m-HfO₂, (Ca_Hf–S_O) defect complex, charge -2, on the O site with 3 Hf at 2.04 to 2.14 Å, atom: Ca with 6 O at 2.20 to 2.43 Å and 1 S at 2.70 Å, part of the defect; PBEsol ΔSCF on r²SCAN geometries (remark: such values missed their lab check, which had only other elements); Ca 2p core-level shift with respect to Ca_Hf in the -2 charge state: 0.10 eV